Calculated properties

| formula | space group | case | functional | result | lab value |
|---|---|---|---|---|---|
| ordered Hf0.75Ti0.25Se2 | P2/m, monoclinic | - | HSEsol | calculated minimum direct energy gap 0.790 eV | - |
| RbSb | P212121, orthorhombic | (001) surface, 6.4-Å-thick slab | sX-LDA | calculated minimum direct energy gap 1.085 eV | bulk RbSb (P212121): band gap 0.88 eV |
| ordered Sn0.5Ge0.5S0.5Se1.5 | Cm, monoclinic | freestanding sheet, 1L | r2SCAN+D3(BJ) | calculated minimum direct energy gap 0.614 eV | - |
| Sn2PtS6 | C2/m, monoclinic | freestanding sheet, 1L | r2SCAN+rVV10 | calculated minimum direct energy gap 2.221 eV | - |
| Mo2SSe2Te | Cm | sheet, 1 layer | MGGAC | calculated minimum direct energy gap 1.548 eV | - |
| ZnCN2 | R-3m, rhombohedral | - | HSEsol | calculated minimum direct energy gap 4.551 eV | - |
| CdHg2SeTe2 | Imm2, orthorhombic | (100) surface, 11.3-Å-thick slab | HISS+SOC | calculated minimum direct energy gap 1.264 eV | - |
| AcFBrI | R3m, rhombohedral | freestanding sheet, N = 2 layers | HSE06+D3(BJ) | calculated minimum direct energy gap 4.530 eV; hole effective mass m_h* harmonically averaged over directions 0.702 m0 | - |